First-principles data

| Crystal | Case | Functional | Remark | ΔEB(O 1s) with respect to the pristine-film O average [eV] |
|---|---|---|---|---|
| amorphous InGaZnO4 of low density (4.75 g/cm³) | O atom (neighbours Ga at 1.82 Å (which has 3 O), Zn at 1.94 Å (4 O), In at 2.07 Å (5 O); 2.84 Å from the defect) at an O vacancy (charge 0; the missing O was bonded to 2 In and 1 Ga; nearest metals In at 1.7 Å, Ga at 1.7 Å, In at 1.8 Å, Zn at 3.4 Å and In at 3.8 Å) | HSE06 ΔSCF on r2SCAN geometries | not checked against measurements; a learned potential made the glass | 0.04 |